Calculated properties

Crystal & Case & Functional & Remark & Result \\
\hline
an O vacancy near the interface of SiO2 on Si(001) (model 3) & 5.7 Å into the amorphous SiO2 from interface 1, total charge 0, reaction: Si-Si + NH3 → Si-NH2 + H-Si & DFT (r2SCAN) & one path at one site in one model; an end point may not be fully relaxed; may include a change elsewhere in the stack; the path dips below its start; not checked against measurements & formation energy of the initial state from the neutral site and gas-phase NH$_{3}$ -0.39 eV \\
non-defective Al–Sn bond near the interface of amorphous Al$_{2}$O$_{3}$ on the SnO(001) surface & 0.7 Å into the SnO from interface 1, total charge 0, reaction: Al-Sn + NH3 → Al-NH2 + H-Sn & HISS & one path at one site in one model; may include a change elsewhere in the stack; not checked against measurements & formation energy of the initial state from the neutral site and gas-phase NH$_{3}$ -0.14 eV; apparent reaction barrier measured from the isolated neutral site and gaseous NH$_{3}$ 2.86 eV; formation energy of the final state from the neutral site and gas-phase NH$_{3}$ 1.08 eV \\